DFT results

crystal	space group	method	remark	formation energy [eV per atom]
IrSb	F-43m	LDA	-	0.34
MgBeZn2Te4	P3m1	HSE06	-	-0.64
ScCo2Ga	Cmcm	PBEsol	-	-0.28
NbIr2Al3	P4/mmm	r2SCAN	-	-0.84
InGa3B3As7	R3m	PET-MAD-S 1.6 (machine-learned potential)	-	-0.05
Al4Se4BrClI2	P1	rev-vdW-DF2	doubtful: it relaxed to a cell whose proportions differ from the given one's by over 8%	-1.04
Co2NiCu2Al5	Cm	SevenNet-l3i5 (machine-learned potential)	-	-0.46
Ca2PbO3	P-3m1	r2SCAN	-	-2.50
Rh2Pd2SbAs	P4mm	vdW-DF-cx	doubtful: it includes the strain energy of another functional's geometry	-0.33
ordered Sn1.5Si0.5C3	R3m	rev-vdW-DF2	-	1.22
CrRuIrGa	R3m	HSE06	doubtful: it includes the strain energy of another functional's geometry	-0.48
CaIn2BaCl6	R3	PET-OMAD-S (machine-learned potential)	-	-1.78
KNaSrCaBr6	R3	HSE06	-	-2.12
Ti3Ir2PdZnIn2	Amm2	PBEsol	-	-0.55
Sr2CoCuP2	P-6m2	PBEsol	-	-0.77
Cs4RbKP2	P-6m2	PET-MAD-S 1.6 (machine-learned potential)	-	-0.31